{"compound": "pair of bare W(110) and, as its reference, amorphous TiO₂ with 4.1 OH/nm²", "system": "initial uptake of tetrakis(dimethylamido)hafnium after the inhibitor (dimethylamino)trimethylsilane (100 Pa; a layer with a one-molecule gap in each cell wherever it stays), 10 Pa precursor partial pressure", "method": "transition-state theory on optB88-vdW//r2SCAN+rVV10 (no better than guessing on published processes)", "remark": "r2SCAN+rVV10 missed its lab check on sticking probabilities; first steps on ideal surfaces, not a film's selectivity; one patch of a glass that a learned potential made; this approach missed its lab check on selectivity; uptake on TiO2 may be too low; uptake on W(110) may be too high", "log10 of the uptake rate on W(110) over that on TiO2 (150 °C)": 0.0, "log10 of the uptake rate on W(110) over that on TiO2 (250 °C)": 0.3}